| crystal | symmetry | system | functional | remark | result |
|---|---|---|---|---|---|
| wadeite-type HfK2O9Si3 | - | - | r2SCAN | - | magnetic moment per atom 0.00 Bohr magnetons per atom |
| lanthanum tantalate (LaTaO4) | Pbcm, orthorhombic | - | r2SCAN | no self-trapped carrier was found | electron self-trapping energy 0.00 eV |
| delafossite AgFeO2 | R-3m | (01-12) surface, slab: large | the study of adsorption in HSE06+D4 (starting from r²SCAN's structures) | - | HSE06-D4 adsorption energy of CO -0.20 eV |
| IrY2 (211) | Fm-3m, cubic | - | r2SCAN | - | workfunction 2.89 eV |